[HISS] PtRh₂V(100) slab (space group Ama2, orthorhombic), 8.6 Å film: work function = 5.21 eV
[DFT-HSE06] PbN₂S₂ (space group P2₁2₁2₁, orthorhombic), neutral N vacancy defect (VN) (1-fold site), 40-atom cell (remark: doubtful): theoretical widest gap near the Fermi level = 1.118 eV
[DFT-HSE06] Rh₂MgSrGe₂ (space group P4mm, tetragonal), substitutional As impurity at the Ge site (AsGe) (site 1 of 2), 1 in 8: density of states within about 0.4 eV of the Fermi level = 0.297 states/eV per atom
[r²SCAN+D3(BJ)-ATM] IrRh (space group R-3m), neutral Rh vacancy, 32-atom cell, Rh-rich (remark: doubtful): defect formation energy = 1.79 eV
[MS2] Ti₃Zr₄N₇ (space group P1̄, triclinic): density of states within about 0.4 eV of the Fermi level = 0.377 states/eV per atom
[PBEsol+DMFT] Ru2Co3NiAl6 (space group Pmmm), neutral Ni-on-Al antisite (next to 6 Al, 4 Co, 2 Ni and 2 Ru), 24-atom cell: largest lasting moment of a d shell in the paramagnet = 0.266 μB, largest instantaneous moment of a d shell = 1.379 μB
[DFT-r2SCAN] InNbTi₂ (space group Cmcm, orthorhombic): volume = 18.1 Å³/atom
[TM] ε-GaSe, substitutional Na impurity at the Ga site (NaGa) (site 1 of 2), 1 in 16 (remark: doubtful: it includes the strain energy of another functional's geometry): substitution energy = 0.93 eV
[HSEsol] SnZn₃Y₄(101̄0) slab (space group R3̄m, rhombohedral), 7.3 Å film: density of states within about 0.2 eV of the Fermi level = 0.660 states/eV per atom
[DFT-HSE06] SrIrZn2 (space group R-3m), (10-10) surface, 9.9 Å film (remark: doubtful: it includes the strain energy of another functional's geometry): surface energy = 1.17 J/m2
[DFT-PBEsol] PbSn2S2Se (space group Cmc21), (001) surface, 8.8 Å film: mean distance to the nearest neighbour = 2.675 Å, distance between the film's outermost nuclei = 5.757 Å, shortest distance between two atoms = 2.572 Å
[DFT-HSE06] Ga6Al2AsSb7 (space group Cm), Sn substituting for Sb (site 2 of 7), 7.14% Sn: theoretical widest gap near the Fermi level = 0.508 eV, theoretical gap between filled and empty levels = 0.000 eV